Computed values

| Compound | Space group | Functional | Remark | Energy of mixing from Ag2Cr3S6Te and Ag2Cr3Se6Te in the P-62m structure [meV/atom] |
|---|---|---|---|---|
| Ag2Cr3Se4S2Te | P3 | r²SCAN | doubtful: it includes the strain energy of another functional's geometry | -4.879 |